hybrid DFT (HSE06) predicts that Sr$_3$Sn$_2$Se$_5$ (C2) has a theoretical minimum direct energy gap of 2.00 eV and a theoretical energy gap including spin-orbit interaction of 1.85 eV.
DFT (r2SCAN) predicts that Ho$_6$Ni$_{16}$Si$_7$ (Fm$\bar{3}$m) (remark: 4f moments left out) has a magnetization M of 0.00 Bohr magnetons per atom.
DFT (r2SCAN) predicts that Ti$_8$Ta$_{24}$CuHg$_7$ (P4mm) has a volume of 18.0 Å^3/atom.
DFT (r2SCAN) gives MgBe2N2 (P-3m1) a rigidity modulus of 182 GPa and an E-modulus of 418 GPa.
r2SCAN+U gives Ti$_2$W$_3$O$_{13}$ (C222$_1$) a volume of 13.3 Å^3/atom.
hybrid DFT (HSE06) gives B$_3$Se$_2$S (C2/m) an E$_{form}$ of -0.32 eV/atom.
DFT (LDA) gives the (211) surface of SmPt2Ge (Pnma) a work function φ of 4.31 eV.
r2SCAN+rVV10 gives Li2MgC3 (P-4n2) a volume of 10.8 Å^3/atom.
HSE06+D3 gives chalcopyrite copper gallium telluride a magnetization M of 0.00 Bohr magnetons per atom.
DFT (r2SCAN) gives Be$_{24}$C$_9$N$_4$ (I4/mmm) a volume of 7.3 Å^3/atom.
G0W0 with spin-orbit coupling gives K$_2$BaHgTe$_2$ (P$\bar{3}$m1) a theoretical energy gap of 2.18 eV.
the study of adsorption in HSE06+D4 (starting from r2SCAN's structures) predicts that the (100) surface of GaNb7O12 (P-1) has an E$_{ads}$ of CO (HSE06+D4) of -0.67 eV, an E$_{ads}$ of H$_2$O (HSE06+D4) of -1.05 eV and a HSE06+D4 adsorption energy difference (CO minus H$_2$O) of 0.38 eV.
DFT (r2SCAN) predicts that the (001) surface plane of ZnGaAl$_2$SiN$_5$ (P2$_1$) has a γ$_{surf}$ of 2.07 J m-2.
DFT (r2SCAN) predicts that Pt5Al3 (Cmmm) has a rigidity modulus of 81 GPa and an E-modulus of 216 GPa.
DFT (r2SCAN) predicts that Th$_2$Tc$_3$CoSi$_4$ (Ccce) has an E$_{form}$ of -0.71 eV/atom.
DFT (r2SCAN) gives the (111) surface plane of nickel monophosphide (Pbca) (no spin) a γ$_{surf}$ of 1.29 J m-2.
the study of a defect (r2SCAN, against HSE06's band edges) predicts that interstitial hydrogen in Ag$_2$BeSiTe$_4$ (I$\bar{4}$) has a defect formation energy E$_f$ (E$_F$ at midgap, most favorable chemical potentials) of 1.63 eV.
DFT (r2SCAN) predicts that La3AcSi4O13 (P-1) has an E$_{form}$ of -3.38 eV/atom.
DFT (r2SCAN) predicts that Cs$_2$CaI$_4$ (I4/mmm) has an E$_{form}$ of -1.83 eV/atom.
HSE06 with spin-orbit coupling where it matters, averaged at 300 K, over all directions gives CdZn$_2$BeTe$_4$ (I$\bar{4}$2m) a direction-averaged hole mass from HSE06 of 0.46 m_0.
DFT (r2SCAN) predicts that ZrMnGe (P6$_3$mc) has a maximum on-site magnetic moment of 3.49 Bohr magnetons, a J$_s$ of 0.76 T, an absolute DOS spin polarization at E$_F$ of 22 % and an energy by which FM order is favored over the best competing order of 27 meV per magnetic atom.
an optimally tuned hybrid (PBE-based) gives Sr10Sb2Te7 (I-4m2) a tuned short-range Fock exchange fraction α of 36.7 % and a ⟨r²⟩ − ⟨r⟩² of the Wannier function used for tuning of 4.03 Å².
r2SCAN+rVV10 gives Sr$_{12}$Ca$_4$BiAs$_3$Te$_{10}$ (R3m) a magnetization M of 0.00 Bohr magnetons per atom.
r2SCAN+rVV10 gives TeSO5 (P-1) a compression modulus of 46 GPa.